DFT results

r²SCAN gives Ni₃LiSi in No. 63 an intensity reflection coefficient at 450 nm of 47 %, an intensity reflection coefficient at 550 nm of 54 %, an intensity reflection coefficient at 633 nm of 57 % and an intensity reflection coefficient at 650 nm of 58 %.
r²SCAN predicts that Ti₂ZrMg in No. 99 has an intensity reflection coefficient at 450 nm of 59 %, an intensity reflection coefficient at 550 nm of 61 %, an intensity reflection coefficient at 633 nm of 64 % and an intensity reflection coefficient at 650 nm of 64 %.
r²SCAN predicts that Ti4Sn2N in Pbam has an intensity reflection coefficient at 450 nm of 47 %, an intensity reflection coefficient at 550 nm of 50 %, an intensity reflection coefficient at 633 nm of 52 % and an intensity reflection coefficient at 650 nm of 53 %.
r²SCAN gives Zn₃Au₂Y₃ in No. 63 an intensity reflection coefficient at 450 nm of 44 %, an intensity reflection coefficient at 550 nm of 60 %, an intensity reflection coefficient at 633 nm of 68 % and an intensity reflection coefficient at 650 nm of 69 %.
r2SCAN+rVV10 gives Bi₁₂Ni₄Ca in No. 204 an intensity reflection coefficient at 450 nm of 58 %, an intensity reflection coefficient at 550 nm of 62 %, an intensity reflection coefficient at 633 nm of 63 % and an intensity reflection coefficient at 650 nm of 64 %.
r²SCAN predicts that Y2Rh3PtGe4 in P-4m2 has an intensity reflection coefficient at 450 nm of 42 %, an intensity reflection coefficient at 550 nm of 47 %, an intensity reflection coefficient at 633 nm of 55 % and an intensity reflection coefficient at 650 nm of 56 %.
r²SCAN gives Ru₃Lu₃Ce in No. 160 an intensity reflection coefficient at 450 nm of 51 %, an intensity reflection coefficient at 550 nm of 54 %, an intensity reflection coefficient at 633 nm of 54 % and an intensity reflection coefficient at 650 nm of 54 %.
r²SCAN predicts that Ga₅AgCa₆ in No. 65 has an intensity reflection coefficient at 450 nm of 55 %, an intensity reflection coefficient at 550 nm of 58 %, an intensity reflection coefficient at 633 nm of 65 % and an intensity reflection coefficient at 650 nm of 65 %.
r²SCAN predicts that NbVB4 in Immm has an intensity reflection coefficient at 450 nm of 44 %, an intensity reflection coefficient at 550 nm of 63 %, an intensity reflection coefficient at 633 nm of 71 % and an intensity reflection coefficient at 650 nm of 71 %.
r2SCAN+rVV10 gives IrNi₃Te₈ in No. 12 an intensity reflection coefficient at 450 nm of 52 %, an intensity reflection coefficient at 550 nm of 58 %, an intensity reflection coefficient at 633 nm of 61 % and an intensity reflection coefficient at 650 nm of 62 %.
r²SCAN predicts that Y2Rh3ZnGa4 in P-4m2 has an intensity reflection coefficient at 450 nm of 54 %, an intensity reflection coefficient at 550 nm of 51 %, an intensity reflection coefficient at 633 nm of 61 % and an intensity reflection coefficient at 650 nm of 63 %.
r²SCAN gives Sr2Pt4Ge3P in P-4m2 an intensity reflection coefficient at 450 nm of 43 %, an intensity reflection coefficient at 550 nm of 53 %, an intensity reflection coefficient at 633 nm of 61 % and an intensity reflection coefficient at 650 nm of 62 %.
r²SCAN gives WTa₂ in No. 164 an intensity reflection coefficient at 450 nm of 49 %, an intensity reflection coefficient at 550 nm of 50 %, an intensity reflection coefficient at 633 nm of 52 % and an intensity reflection coefficient at 650 nm of 52 %.
r²SCAN predicts that Sn₂PdBa in No. 63 has an intensity reflection coefficient at 450 nm of 40 %, an intensity reflection coefficient at 550 nm of 44 %, an intensity reflection coefficient at 633 nm of 50 % and an intensity reflection coefficient at 650 nm of 51 %.
r²SCAN gives Y₄SeS₃ in No. 221 an intensity reflection coefficient at 450 nm of 35 %, an intensity reflection coefficient at 550 nm of 76 %, an intensity reflection coefficient at 633 nm of 86 % and an intensity reflection coefficient at 650 nm of 87 %.
r²SCAN gives Al₃Au₂CuHf₃ in No. 189 an intensity reflection coefficient at 450 nm of 51 %, an intensity reflection coefficient at 550 nm of 57 %, an intensity reflection coefficient at 633 nm of 53 % and an intensity reflection coefficient at 650 nm of 53 %.